Computed values

The Si–Si complex (Si_{Hf}–Si_{Hf}) in monoclinic hafnium dioxide (P21/c) (in its lowest form at each charge) was studied in hybrid DFT (HSE06) (remark: not checked against measurements), where its formation energy change ΔE_form at the VBM for defect charge -2 and a -1.5% hydrostatic change in cell volume equals 113 meV, its formation energy change ΔE_form at the VBM for defect charge -2 and a +1.5% hydrostatic change in cell volume equals -86 meV, its change in defect formation energy at +2% biaxial strain in the (001) plane for charge state -2, with the Fermi level at the VBM equals -112 meV, its formation energy change ΔE_form at the VBM for defect charge -2 (uniaxial stress ∥ [100], -1% strain) equals 100 meV and its formation energy change ΔE_form at the VBM for defect charge -2 (uniaxial stress ∥ [100], +1% strain) equals -114 meV.

Zr on C's site in C (Fd-3m) (in its lowest form at each charge) was studied in hybrid DFT (HSE06), where its formation energy change ΔE_form at the VBM for defect charge -1 and a -1.5% hydrostatic change in cell volume equals 727 meV, its formation energy change ΔE_form at the VBM for defect charge -1 and a +1.5% hydrostatic change in cell volume equals -713 meV, its change in defect formation energy at -2% biaxial strain in the (001) plane, most favorable orientation, charge state -1, Fermi level at the VBM equals 1353 meV, its change in defect formation energy at +2% biaxial strain in the (001) plane, most favorable orientation, charge state -1, Fermi level at the VBM equals -2080 meV, its change in defect formation energy at -1% strain under uniaxial stress along [110] for charge state -1, most favorable orientation, Fermi level at the VBM equals 292 meV and its change in defect formation energy at +1% strain under uniaxial stress along [110] for charge state -1, most favorable orientation, Fermi level at the VBM equals -517 meV.